Simulation summary

crystal & symmetry & case & method & remark & result \\
\hline
BaPd₆Si₄ & P6̄m2 & arsenic-on-silicon substitution (8-fold site), 1/12 substitution & DFT-HSE06 & - & density of states within about 0.4 eV of the Fermi energy 0.339 states/eV per atom \\
RhPt3Zn4 & P4/mmm & - & DFT-PBEsol & - & density of states within about 0.4 eV of the Fermi energy 0.255 states/eV per atom; shear modulus (VRH average) 57.72 GPa; Hill Young's modulus EH 158.3 GPa; c11 321.3 GPa; c12 107.8 GPa; c13 186.2 GPa \\
Fe₅Ni₆Ge & Immm & - & DFT-r2SCAN & - & density of states within about 0.4 eV of the Fermi energy 0.594 states/eV per atom; spin polarization around the Fermi energy -46.75 %; largest single-site spin moment (m_max) 3.033 Bohr magnetons \\
Y₂Pt₃PdGa₄ & P4̄m2 & - & r2SCAN+SOC & - & density of states within about 0.4 eV of the Fermi energy 0.511 states/eV per atom \\
Ti2Cu3Al3 & Pmmm & - & AM05 & - & density of states within about 0.4 eV of the Fermi energy 0.732 states/eV per atom \\
In₄Sb₃Se & I4̄2m & germanium-on-antimony substitution (site 2 of 2), 1/12 substitution & DFT-r2SCAN & - & density of states within about 0.4 eV of the Fermi energy 0.256 states/eV per atom \\
Ta₂CoSi₂ & C2/m & - & DFT-HSE06 & - & density of states within about 0.4 eV of the Fermi energy 0.329 states/eV per atom \\
Ba₂Rh & P3̄m1 & neutral vacancy on the rhodium sublattice (site 2 of 2), 36-atom simulation cell & DFT-r2SCAN & - & density of states within about 0.4 eV of the Fermi energy 0.642 states/eV per atom \\
Ti5Ru6Al & Immm & - & BEEF-vdW & - & density of states within about 0.4 eV of the Fermi energy 0.347 states/eV per atom \\
Co2Al3Si & Fd-3m & Pd substituting for Co, 1 in 8 & HISS & - & density of states within about 0.4 eV of the Fermi energy 0.281 states/eV per atom \\
Hf7ZrN8 & P-1 & O substituting for N (site 3 of 4), 1 in 16 & DFT-HSE06 & - & density of states within about 0.4 eV of the Fermi energy 0.264 states/eV per atom \\
D022 TaAl₃ & - & iridium-on-tantalum substitution, 1/9 substitution & r2SCAN+D3(BJ)-ATM & - & density of states within about 0.4 eV of the Fermi energy 0.202 states/eV per atom \\
La₂Ir₄ZnGe₃ & P4̄m2 & neutral vacancy on the iridium sublattice (site 1 of 3), 30-atom simulation cell & r2SCAN+SOC & - & density of states within about 0.4 eV of the Fermi energy 0.536 states/eV per atom \\
V₂MoRu₃ & P4/mmm & neutral vacancy on the molybdenum sublattice, 24-atom simulation cell & DFT-PBEsol & - & density of states within about 0.4 eV of the Fermi energy 1.115 states/eV per atom \\
Mo₂IrCo & P4/mmm & manganese-on-cobalt substitution, 1/8 substitution & HSEsol & - & density of states within about 0.4 eV of the Fermi energy 0.504 states/eV per atom \\
ErFe₂Si₂ & I4/mmm & - & HSE12s & - & density of states within about 0.4 eV of the Fermi energy 0.359 states/eV per atom; spin polarization around the Fermi energy -25.63 %; largest single-site spin moment (m_max) 3.018 Bohr magnetons \\
Mg₄CuO₅ & I4/mmm & silver-on-copper substitution, 1/5 substitution & DFT-r2SCAN & - & density of states within about 0.4 eV of the Fermi energy 0.097 states/eV per atom; spin polarization around the Fermi energy -49.56 %; total spin moment per cell 4.908 Bohr magnetons; largest single-site spin moment (m_max) 0.713 Bohr magnetons \\
Sc₄CuC₂Sb & P6̄m2 & neutral vacancy on the scandium sublattice (site 2 of 2), 32-atom simulation cell & DFT (LDA) & - & density of states within about 0.4 eV of the Fermi energy 0.392 states/eV per atom \\
Sc₂FeAu & P4/mmm & neutral gold antisite on the iron site, 32-atom simulation cell & r2SCAN+rVV10 & - & density of states within about 0.4 eV of the Fermi energy 0.535 states/eV per atom \\
MgSc₄PdCu₂ & R3̄m & - & DFT-HSE06 & - & density of states within about 0.4 eV of the Fermi energy 0.597 states/eV per atom \\
Y₅NiTe₄ & I4/m & - & DFT-PBEsol & - & density of states within about 0.4 eV of the Fermi energy 0.672 states/eV per atom \\
TaW₂MoAs₆ & Cm & neutral vacancy on the tungsten sublattice (6-fold site), 30-atom simulation cell & rev-vdW-DF2 & - & density of states within about 0.4 eV of the Fermi energy 0.423 states/eV per atom \\
Pt₇Al & Fm3̄m & - & rSCAN & - & density of states within about 0.4 eV of the Fermi energy 0.946 states/eV per atom \\
PdTeI & P42/mmc & - & DFT-r2SCAN & doubtful & density of states within about 0.4 eV of the Fermi energy 0.355 states/eV per atom \\